When a freestanding HfO2 membrane with (101) faces and 7 cation layers, derived from the centrosymmetric Pbcn polymorph (indexed with a = 4.9 Å, b = 5.7 Å, c = 5.2 Å, no adsorbates) is calculated with r2SCAN+rVV10 (remark: not checked against measurements), the average bond length d_avg in cation layer 1 counted from the side where the vacuum level is higher is 2.069 Å, the average bond length d_avg in cation layer 2 counted from the side where the vacuum level is higher is 2.091 Å, the average bond length d_avg in cation layer 3 counted from the side where the vacuum level is higher is 2.073 Å, the average bond length d_avg in cation layer 4 counted from the side where the vacuum level is higher is 2.079 Å, the average bond length d_avg in cation layer 5 counted from the side where the vacuum level is higher is 2.075 Å and the average bond length d_avg in cation layer 6 counted from the side where the vacuum level is higher is 2.089 Å.
We ran PBE0-D3(BJ)//ωB97X-D3(BJ) on gaseous ReBr4 (name: rhenium tetrabromide) (remark: not checked against measurements) and found that its vertical ionisation energy (VIE) is 8.22 eV, its adiabatic ionization energy (AIE) is 7.76 eV, its vertical electron affinity is 2.65 eV, its adiabatic electron affinity Eea is 3.41 eV and its VDE of the anion is 4.17 eV.
When the formation of neutral [Zn(H3SiO4)(OH)(H2O)4] and H⁺ from the [Zn(H3SiO4)(H2O)5]⁺ cation in water (ligand, in any protonation state: silicate) is calculated with LC-ωPBE-D3(BJ)/SMD//B3LYP-D4 with no outer waters and a literature proton hydration energy (remark: the same calculation in ωB97M-V/SMD missed its lab check; the method's mean absolute error on like measurements is 4.1 log units), the pKa (25 °C) is 11.0.
We ran r2SCAN+rVV10//rev-vdW-DF2 on the dissociation of adsorbed BH3 into adsorbed BH2 and H on B-precovered Mo(110) (23.2 B atoms per nm²) (periodic surface cell of 1.12 square nanometres) (remark: the same calculation in rev-vdW-DF2 missed its lab check on clean surfaces' barriers; an adsorbed state may be short-lived) and found that its Ea of the reverse step, with the products adsorbed apart as the reference is 0.49 eV.
We ran r2SCAN-D4//PBE0-D3(BJ) on the gas-phase reaction Hf(CH3)2Cp2 → Hf(CH2)Cp2 + CH4 (remark: the same calculation in ωB97M-V missed its lab check on main-group barriers; the saddle lies below the separated products) and found that its single-step activation enthalpy at 298 K is 162.6 kJ/mol.
When the gas-phase reaction Ru(iPr-amd)2(CO)2 + H2 → RuH(iPr-amd)(CO)2 + HiPr-amd (iPr-amd: N,N'-diisopropylacetamidinato) is calculated with PBE0-D3(BJ) (remark: not checked against measurements), the reaction enthalpy change, ΔH_rxn (298 K) is 58.2 kJ/mol and the entropy change of the reaction at 298 K and 1 bar is 118 J/(mol K).
We ran harmonic transition-state theory on RPBE//rev-vdW-DF2 on the surface reaction CH2CHCH2(a) → CH2CHCH(a) + H(a) on the Si termination of CoSi2(111) in the presence of 16.1 preadsorbed Si atoms per nm² (periodic surface cell of 1.12 square nanometres) and found that its log10 of the forward rate constant in s⁻¹ at 200 °C is 0.3, its log10 of the forward rate constant in s⁻¹ at 300 °C is 2.7, its log10 of the forward rate constant in s⁻¹ at 400 °C is 4.4 and its log10 kb (s⁻¹ per site, unit coverages) at 300 °C is 1.5.
We ran r2SCAN+rVV10 on CH2F2 adsorbed on bare Ir(111) (coverage 0.98 per nm², intact) (remark: this method missed its lab check) and found that its adsorption energy, negative when adsorption is favourable is -0.33 eV.